Calculated properties

compound; system; method; remark; result
CuCp(P(CH3)3)/H2O2 thermal ALD of Cu on Cu(111); doses: 10 Pa for 2 s then 100 Pa for 10 s, with 5 s purges; a mean-field microkinetic model on r2SCAN+rVV10//rev-vdW-DF2 (worse than guessing on published processes); "this model missed its lab check; the precursor already loosens a ligand as it lands; the model has no sink for the precursor's carbon, so any that stays limits growth; no sign that the precursor is stable; saturation is unsure, as dense layers rebuild the surface"; maximum ALD window temperature in a 50–400 °C scan 400 °C
bare, unpassivated (101) surface of the anatase polymorph of TiO2; "C atom (bonded to 3 H and N; one of 6 alike) of intact adsorbed SiH(NMe2)3, surface coverage 0.86 nm⁻²"; r2SCAN ΔSCF on r2SCAN+rVV10 geometries; "its lab check passed, but had no case like this; at best metastable, as a reacted form is lower"; C 1s BE (vs. E_vac of the adsorbate-free surface, one-point calibration to experiment) 290.85 eV
dimer-reconstructed Si0.5Ge0.5(100) bearing OH on Si and H on Ge in all dimers, in an alternating left-right pattern along the row; "surface Si atom (bonded to Si and 2 Ge, and to C of the adsorbate; 1.5 Å below the adsorbate-free surface's top heavy atom) beside reacted AlEt3 (split into C4H11AlO (with OH from the slab, with no bond to the surface) and C2H5 (on Si)), surface coverage 0.82 nm⁻²"; PBEsol ΔSCF on r2SCAN+rVV10 geometries; "its lab check passed, but had no case like this; one random arrangement of the alloy; other products may be lower"; "Si 2p3/2 BE (vs. E_vac of the adsorbate-free surface, one-point calibration to experiment) 103.98 eV; Si 2p3/2 core-level shift with respect to the substrate line 0.22 eV"
4H-SiC(000-1) with one H on each top C atom, after adsorbing 6.1 H per nm²; removal of one surface atom as SiH3(g), in-plane supercell area: 0.98 nm2; r2SCAN+rVV10; "not checked against measurements; a rebuilt layer, which a real surface needn't reach; an upper bound; on the hexagonally stacked one of this polytype's two terraces"; lowest removal energy found among the sites, with any ligands supplied by the surface 3.47 eV
amorphous mixed oxide of indium, gallium and zinc in the atomic proportions 3:2:1; "O atom (bonded to 3 Ga; to 1 In and 2 Ga without the defect; 1.60 Å from the defect) at interstitial H (charge -1; as a hydroxyl; nearest metals Ga at 2.4 Å, In at 2.7 Å, Ga at 2.8 Å, Ga at 3.0 Å and Ga at 3.0 Å)"; HSE06 on r2SCAN geometries; "such values missed their lab check; a learned potential made the glass; metals trap two of the electrons, and in HSE06 such forms are almost never as stable as charge +1"; ¹⁷O quadrupolar coupling constant C_Q -3.24 MHz
perfect crystal of hcp Ru; pulled perpendicular to (11-22) at 0 K, transverse strains and shear held at zero, in the smallest cell, which rules out slip; DFT-r2SCAN; not checked against measurements; highest normal stress reached in ideal tensile deformation 48.4 GPa
CH adsorbed on Sc/Si-terminated ScSi(010) (axes c < a < b); -; RPBE//rev-vdW-DF2; the same calculation in rev-vdW-DF2 missed its lab check; formation energy with CH4(g) and H2(g) as reference states 1.67 eV
oxidative addition reaction Co(CH2CHCH2)(CO)2 + H2O → CoH(CH2CHCH2)(OH)(CO)2 in the gas phase; -; ωB97X-D3(BJ); "a species has a lower, rearranged form; the path may end in a higher isomer of the product"; "O···H separation in the product after cleavage of this bond 3.42 angstrom; Co-O Mayer BO (bond formed, product) 0.78"
amorphous mixed oxide of indium, gallium and zinc in the atomic proportions 10:1:1; O atom (bonded to 3 In and 1 Ga at 1.86 to 2.36 Å), no defects, quench #5; DFT-r2SCAN; "such values missed their lab check; a learned potential made the glass"; "¹⁷O quadrupolar coupling constant C_Q 2.41 MHz; asymmetry parameter η of the electric field gradient tensor 0.89"
reactant complex of the gas-phase ligand exchange MoCl5 + Al(N(CH3)2)3 → Mo(N(CH3)2)Cl4 + Al(N(CH3)2)2Cl; spin multiplicity 2; ωB97X-D3(BJ); -; "entropy difference ΔS vs. free reactants (298 K, 1 bar) -167.1 J/(mol K); Hirshfeld fragment charge (first reactant) 0.21 e; net unpaired spin population on the atoms from the first reactant 1.00"
bulk AlP (F-43m) in which Te substitutes for 6.25% of the P (N_Te = 1.5×10²¹ cm⁻³); periodic arrangement of neutral dopant atoms, cell size and shape as in the undoped r2SCAN bulk; DFT-r2SCAN; not checked against measurements; Δ(EF − E_CBM) on switching on spin-orbit coupling for the pristine host in the rigid-band approximation (RBA) at the same n-type carrier density 0.000 eV
isolated Ni adatom at the A step of stepped Ag(111) (square microfacet); -; transition-state theory on RPBE with r2SCAN+rVV10's prefactor; "the same calculation in r2SCAN+rVV10 missed its lab check on barriers; functionals disagree on its spin"; "Γ_hop per path for step descent at 25 °C 19000 s⁻¹; Γ_hop per path for step descent at 100 °C 790000 s⁻¹; Γ_hop per path for step descent at 250 °C 5.6e+07 s⁻¹; Γ_hop per path for step descent at 400 °C 6e+08 s⁻¹"
(110) face of bare tantalum; ordered monolayer of the phosphonic acid C12H24F3O3P (R-PO(OH)2 → RPO3H* + ½ H2, R = 12,12,12-trifluorododecyl), Γ = 3.72 molecules nm⁻², 2/cell; rev-vdW-DF2; not checked against measurements; "monolayer formation energy per molecule from the uncoated substrate and the vapor (negative values favorable) -4.03 eV; energy change per unit area on reaction of the gas with the uncoated surface (negative if energy is released) -15.0 eV/nm²; Φ_bare 5.02 eV"
m-hafnium oxide; vanadium-for-Hf substitution, charge 0, spin 1/2, about C1 symmetry, nucleus: V with 7 O at 1.84 to 2.34 Å, part of the defect and with the most spin; DD-PBE0 on HSE06 geometries; -; integrated spin magnetization in the atom's Voronoi volume 1.016 electrons
Al0.25Ga0.75N grown pseudomorphically on GaN(0001); "Ga atom (bonded to 1 H at 1.83 Å and 4 N at 1.97 to 2.02 Å; bonded to the added H; 3.5 Å into the GaN from the interface at the Ga face (0001) of GaN) at interstitial H (charge -1; 2.9 Å into the GaN from the interface at the Ga face (0001) of GaN) in a stack"; HSE06 ΔSCF; "atoms' shifts narrowly missed their lab check; one small model of the interface; the alloy is an ordered stand-in"; EB(Ga 2p, with defect) − EB(Ga 2p, same atom without defect) -0.70 eV
elementary step *SiHCl2 → *SiCl2 + *H on the Ni/Si-terminated (010) facet of NiSi in the cell setting with b < a < c; -; r2SCAN+rVV10//rev-vdW-DF2; not checked against measurements; reaction energy with each species adsorbed separately -0.76 eV
α-Al2O3 (surface orientation (1-102), no adsorbates); ordered monolayer of the phosphonic acid C4H11O3P (R-PO(OH)2 → RPO3H* + H*, R = butyl, H* on a surface anion), Γ = 4.11 molecules nm⁻², 1/cell; rev-vdW-DF2; this kind of calculation missed its lab check; monolayer thickness d between the uppermost atoms of the uncoated substrate and of the molecules, neglecting H 6.7 angstrom
amorphous InGaZnO4 with 6.9 OH per nm²; "band of the Si-N stretch of NH bonded to C and Si (mixed with the rock of SiH2 bonded to N and O; one mode per cell) at the reacting site before the step O-SiH2(NHtBu)* + H2O → O-SiH2(OH)* + tBuNH2 (earlier: SiH2(NHtBu)2 binds at O-H and loses NHtBu as tBuNH2), 1.2 nm² cell"; rev-vdW-DF2; "not checked against measurements; one small patch, and a learned potential made the glass"; infrared intensity per cell for polarization perpendicular to the surface 5.6 km/mol
amorphous In-Ga-Zn oxide (In:Ga:Zn = 2:3:1); "O atom (bonded to 1 In, 2 Ga and 1 Zn; to 1 In and 2 Ga without the defect; 3.69 Å from the defect) at interstitial H (charge -1; as a hydroxyl; nearest metals Ga at 2.5 Å, In at 2.7 Å, In at 2.8 Å, In at 3.0 Å and Ga at 3.0 Å)"; HSE06 on r2SCAN geometries; "such values missed their lab check; a learned potential made the glass; it may ionize in a larger cell; metals trap two of the electrons, and in HSE06 such forms are almost never as stable as charge +1"; ¹⁷O quadrupolar coupling constant C_Q 2.19 MHz
clean (110) surface of molybdenum; N atom (bonded to H and 2 C, and to Mo of the surface) of intact adsorbed HNEt2, surface coverage 0.89 nm⁻²; RPBE ΔSCF on r2SCAN+rVV10 geometries; its lab check passed, but had no case like this; N 1s BE (vs. EF, one-point calibration to experiment) 399.85 eV
gaseous COBr2; name: carbonyl bromide; binary-encounter-Bethe (BEB) theory on G0W0 levels//ωB97X-D3(BJ); not checked against measurements; "⟨σ_ion v⟩ for Maxwellian electrons at kT_e = 2 eV 2.3e-16 m³/s; ⟨σ_ion v⟩ for Maxwellian electrons at kT_e = 3 eV 2.1e-15 m³/s; ⟨σ_ion v⟩ for Maxwellian electrons at kT_e = 5 eV 1.5e-14 m³/s; ⟨σ_ion v⟩ for Maxwellian electrons at kT_e = 10 eV 7.7e-14 m³/s"
amorphous SiO2 on an amorphous InGaZnO4 substrate (structural model 2); "Zn atom (bonded to 3 O at 1.93 to 2.09 Å and 1 N at 1.95 Å; bonded to the added N; 1.4 Å into the amorphous InGaZnO4 from the interface) at an O vacancy with added N (charge -1; 2.2 Å into the amorphous InGaZnO4 from the interface) in a stack"; PBEsol ΔSCF on HSE06 geometries; "atoms' shifts narrowly missed their lab check; one small model of the interface; includes a wider rearrangement of the stack"; "EB(Zn 2p, with defect) − EB(Zn 2p, same atom without defect) -0.50 eV; ΔEB^initial(Zn 2p) vs. the same atom without the defect -0.34 eV; final-state (screening) contribution to the Zn 2p binding energy shift relative to the same atom in the defect-free structure -0.16 eV"
clean InP(110); "reaction Sb(CH3)3(g) → Sb(CH3)2* + CH3* (dissociative adsorption; Sb(CH3)2 goes to the P atom and CH3 to the In atom) at two top atoms that face each other across a trough (bare In and bare P), 1.47 nm² cell"; r2SCAN+rVV10; -; "saddle-point distance R(Sb···P) of the bond formed in the reaction 2.78 angstrom; saddle-point distance R(C···In) of the bond formed in the reaction 2.48 angstrom; TS bond length of the scissile Sb-C bond 2.60 angstrom"
amorphous Ga-Zn mixed oxide with a molar Ga-to-Zn ratio of 1:2; "Zn atom (bonded to 4 O; 3.29 Å from the defect) at an O vacancy holding one H (charge +1; as H on metal; the missing O was bonded to 3 Ga; nearest metals Ga at 1.8 Å, Ga at 1.9 Å, Ga at 2.5 Å, Zn at 3.4 Å and Zn at 3.6 Å)"; DFT-r2SCAN; "not checked against measurements; a learned potential made the glass; includes a lasting rearrangement of the glass; without the cell's charged background, about 0.2 eV higher per unit of positive charge; with the core hole its sign may differ"; "Zn 1s XPS binding energy shift (initial-state approximation) referenced to the mean of all Zn sites in the defect-free film 0.05 eV; initial-state contribution to the Zn 1s binding energy shift, referenced to the same atom with no defect present -0.21 eV"